Computed values

We ran DFT (r2SCAN) on Ni2Mn2SiSb (space group I-42d) and found that its bulk modulus K is 119 GPa. When Mg3Te2Se (space group Cc) is calculated with r2SCAN+rVV10, the magnetization M is 0.00 μB/atom. When Pt2Fe3LiO9 (space group P63/mcm) is calculated with r2SCAN+U, the bulk modulus K is 187 GPa. When Tl9InTe6 (space group I4/m) is calculated with r2SCAN+rVV10, the heat of formation is -0.37 eV atom⁻¹. We ran r2SCAN fit to orders on FeGeO4H (space group Cc) (transition: Néel) and found that its Curie–Weiss temperature Θ_CW from exchange parameters fitted to magnetic orderings is -659 K. When SrRu2SiBi2 (space group R-3m) is calculated with DFT (r2SCAN), the heat of formation is -0.18 eV atom⁻¹. When the (101) facet of Co4Mn2SiAs (space group I41/amd) is calculated with DFT (r2SCAN), the specific surface energy is 2.02 J/m2. We ran hybrid DFT (HSE06) on Sr3O5H4 (space group P-3m1) and found that its calculated E_g (direct) is 5.01 eV. We ran DFT (r2SCAN) on Mg3O2 (space group I4/mmm) and found that its crystallographic density D_x is 2.98 g/cm^3, its E_compound − E_competing phases is 222 meV atom⁻¹, its energy of cohesion is 4.32 eV atom⁻¹ and its DOS at the Fermi level is 0.08 per eV per atom. We ran r2SCAN+U+rVV10 on TiPbO2 (space group I-4m2) and found that its crystallographic density D_x is 6.46 g/cm^3, its E_compound − E_competing phases is 378 meV atom⁻¹ and its DOS at the Fermi level is 0.35 per eV per atom. When ZrGdO4 (space group Pbam) is calculated with DFT (r2SCAN), the crystallographic density D_x is 7.35 g/cm^3, the E_compound − E_competing phases is 17 meV atom⁻¹ and the energy of cohesion is 6.95 eV atom⁻¹. When CmNi (space group Cmcm) is calculated with DFT (r2SCAN), the largest atomic magnetic moment is 6.80 μ_B, the magnetization is 0.00 T, the magnitude of the spin polarisation of the Fermi-level density of states is 0.00 % and the ferromagnetic stabilization energy relative to the lowest competing magnetic order is -27 meV per magnetic atom. We ran DFT (r2SCAN) on AlCuNiSc (space group F-43m) and found that its magnetization M is 0.00 μB/atom. We ran DFT (r2SCAN) on the (001) surface of Mg2GaSbN4 (space group Pmn21) (remark: may be polar) and found that its specific surface energy is 1.51 J/m2. When GaNiO3 (space group Pna21) is calculated with r2SCAN+U, the largest atomic magnetic moment is 1.04 μ_B, the magnetization is 0.24 T and the ferromagnetic stabilization energy relative to the lowest competing magnetic order is 6 meV per magnetic atom. When InSbSe3 (space group R3m) (no spin) is calculated with r2SCAN+rVV10, the heat of formation is -0.43 eV atom⁻¹. When FeMn3Te6 (space group P-31c) is calculated with DFT (r2SCAN), the largest atomic magnetic moment is 4.07 μ_B, the magnetization is 0.32 T, the magnitude of the spin polarisation of the Fermi-level density of states is 76 % and the ferromagnetic stabilization energy relative to the lowest competing magnetic order is -42 meV per magnetic atom. We ran DFT (r2SCAN) on VWSi2 (space group Pm) and found that its average volume per atom is 13.5 A^3/atom. We ran DFT (r2SCAN) on Zn7Mn2Mg3K3P9 (space group P3m1) and found that its crystallographic density D_x is 3.46 g/cm^3, its E_compound − E_competing phases is 11 meV atom⁻¹ and its energy of cohesion is 2.85 eV atom⁻¹. We ran r2SCAN+rVV10 on MnCoCdLi3Rb3Se6 (space group C2/m) and found that its heat of formation is -1.18 eV atom⁻¹. We ran DFT (r2SCAN) on AlGaHo (space group Cmcm) (no spin) and found that its crystallographic density D_x is 7.18 g/cm^3 and its DOS at the Fermi level is 0.418 per eV per atom. When Fr2BiCu3F11 (space group Pm) is calculated with r2SCAN+U, the crystallographic density D_x is 6.09 g/cm^3 and the E_compound − E_competing phases is 19 meV atom⁻¹. We ran DFT (r2SCAN) on the (111) facet of Ru3Fe (space group Pm-3m) and found that its specific surface energy is 2.36 J/m2. We ran r2SCAN+rVV10 on Cu2Bi (space group Fm-3m) and found that its magnetization M is 0.00 μB/atom.